Simulation summary

Q: What does hybrid DFT (HSE06) give for a neutral Ir vacancy in IrPt3Ge4 (Pm) (32-atom cell)?
A: The DOS near EF (about ±0.4 eV) is 0.195 states/eV per atom.

Q: What does DFT (LDA) give for v_N^{0} (next to 6 Zr) in trigonal VZr2CN2 (P3m1) (24 atoms per supercell)?
A: The DOS near EF (about ±0.4 eV) is 0.479 states/eV per atom, the net μ_spin per cell is 0.000 μ_B and the largest atomic spin magnetic moment is 0.000 μ_B.

Task: estimate the hybrid DFT (HSE06) result for Ni_Cu in cubic CaRhCu4 intermetallic (F-43m) (1 of 16 replaced).
Answer: DOS near EF (about ±0.4 eV) 0.307 states/eV per atom

Q: What does DFT-PBEsol give for V_Zr^{0} (14-fold site) in triclinic MgZr6N (magnesium zirconium nitride) (P-1) (24 atoms per supercell)?
A: The DOS near EF (about ±0.4 eV) is 0.993 states/eV per atom.

Q: What does HSE12s give for CeCoGe3 (I4mm) (remark: doubtful: the cells may be in different spin or electronic states, so their differences needn't come from the stated change)?
A: The DOS near EF (about ±0.4 eV) is 0.532 states/eV per atom.

Task: estimate the SOGGA result for IrRuRh4Ni2Al8 (Imm2).
Answer: DOS near EF (about ±0.4 eV) 0.379 states/eV per atom

Task: estimate the DFT-PBEsol result for V_Ni^{0} in tetragonal Co3NiAl4 intermetallic (P4/mmm) (32 atoms per supercell).
Answer: DOS near EF (about ±0.4 eV) 0.483 states/eV per atom, net μ_spin per cell 0.000 μ_B and largest atomic spin magnetic moment 0.000 μ_B

Task: estimate the DFT (r2SCAN) result for Pb_In in trigonal Pd2InS3 (palladium indium sulfide) (P-3m1) (1 of 6 replaced).
Answer: DOS near EF (about ±0.4 eV) 0.439 states/eV per atom

Q: What does OFR2 give for Sr3MgCd3La (I4/mmm)?
A: The DOS near EF (about ±0.4 eV) is 0.840 states/eV per atom.

Task: estimate the DFT (r2SCAN) result for V_Mg^{0} in tetragonal CaMg4Ag2 intermetallic (P42/mnm) (28 atoms per supercell).
Answer: DOS near EF (about ±0.4 eV) 0.402 states/eV per atom

Task: estimate the DFT-PBEsol result for a neutral Ir-on-W antisite in WIr7 (Fm-3m) (32-atom cell).
Answer: DOS near EF (about ±0.4 eV) 0.823 states/eV per atom

Q: What does DFT-PBEsol give for V_Te^{0} (site 3 of 4) in trigonal ZrHf4Se6Te4 (P3m1) (45 atoms per supercell)?
A: The DOS near EF (about ±0.4 eV) is 0.315 states/eV per atom.

Task: estimate the DFT-PBEsol result for V_Al^{0} (site 2 of 3) in tetragonal RuCu4Al10 intermetallic (I4/mmm) (30 atoms per supercell).
Answer: DOS near EF (about ±0.4 eV) 0.392 states/eV per atom

Task: estimate the r²SCAN+SOC result for monoclinic CaYIr2Ga intermetallic (C2).
Answer: DOS near EF (about ±0.4 eV) 0.490 states/eV per atom

Task: estimate the DFT (r2SCAN) result for Zr5TaCoGa2 (Ama2) (far pair).
Answer: DOS near EF (about ±0.4 eV) 0.949 states/eV per atom and binding energy Eb of the defect pair (negative for attraction) 0.016 eV

Q: What does DFT (r2SCAN) give for Si_Ga in rhombohedral Cr3GaN (chromium gallium nitride) (R-3m) (1 of 7 replaced)?
A: The DOS near EF (about ±0.4 eV) is 0.910 states/eV per atom.